Simulation summary

TaO2(100) [P4_2/mnm]/ScTaO4(010) [P2/c] contact; r²SCAN+rVV10 with HSE06 band edges (remark: this method failed a lab check: a barrier's change between two metals on one substrate); barrier height ΦBn: 0.96 eV; barrier height ΦBp: 4.83 eV